Computed values

trigonal ordered Al0.5In1.5NAs in P3m1 by LAK (remark: doubtful: it includes the strain energy of another functional's geometry) -> ΔE_mix vs. P3m1 Al2NAs and P3m1 In2NAs 143.3 meV/atom